Calculated properties

| Compound | Symmetry | System | Theory | Remark | Result |
|---|---|---|---|---|---|
| CoPdNi4 | P3m1 | (11-20) surface, 7.6 Å film | HSEsol | - | calculated band gap 0.00 eV |
| V2Pd2C | R-3m | - | PET-MAD-S 1.6 (machine-learned potential) | without LO-TO splitting | top optical phonon 702 cm⁻¹ |
| Fe3PtPd2(110) surface | Pmmm | slab thickness = 8.7 Å | DFT (r2SCAN) | - | net moment 1.76 μB per atom |
| HfPtNiIn(110) surface | F-43m | slab thickness = 4.5 Å | DFT (r2SCAN) | - | work function 4.31 eV |